Formula; Symmetry; System; Functional; Remark; Result
HgZnTe2; P-4m2; Hg vacancy; r2SCAN+rVV10 with HSE06 band edges; further charges may be stable; "E(0/2−) - E_VBM 0.15 eV; E_CBM - E(0/2−) 0.82 eV"
hexagonal La2O3; -; pair made of the O vacancy and a H interstitial (V(O)–H(i)); HSE06 hybrid DFT; the atom fills the vacancy; "E(3+/+) - E_VBM 2.33 eV; E_CBM - E(3+/+) 2.97 eV; E(+/2−) - E_VBM 4.82 eV; E_CBM - E(+/2−) 0.49 eV"
TaSe5; Cmcm; (010) surface, ending in 2 Se over Se; r2SCAN+rVV10; -; "cleavage energy Ecl 18.5 meV/Å^2; isotropic surface stress f (tensile positive) 0.0 N/m"
Ca4SiN4; P2_1/c; (1 0 -1) surface plane, top layer Ca, then Ca and 2 N, from the bulk band edges; r2SCAN meta-GGA; -; E_vac − E_CBM 0.8 eV
SrBi3; Pm-3m; (110) surface, ending in SrBi over 2 Bi; r2SCAN+rVV10; -; work function 3.2 eV
h-BN; P6_3/mmc; pair made of a C-on-N substitution and a C-on-N substitution (C(N)–C(N)); HSE06 hybrid DFT; -; "total magnetisation (charge state +1) 1 μ_B; total magnetisation (charge state 0) 2 μ_B; total magnetisation (charge state -1) 1 μ_B; total magnetisation (charge state -2) 0 μ_B"
β-PbO; Pbcm; La-on-Pb substitution (La(Pb)); r2SCAN+rVV10 with HSE06 band edges; -; "E(+/0) - E_VBM 2.95 eV; E_CBM - E(+/0) 0.00 eV"
Al3AgAs2Te2; P-4m2; As antisite on the Al site (As(Al)), site 2f at 0.5 0.5 0.28, in the growth that favours it most; r2SCAN+rVV10 with HSE06 band edges; further charges may be stable; "defect formation energy ΔHD,q (q = 0, EF = EV) 1.16 eV; defect formation energy ΔHD,q (q = -1, EF = EV) 2.43 eV; defect formation energy ΔHD,q (q = -2, EF = EV) 3.54 eV"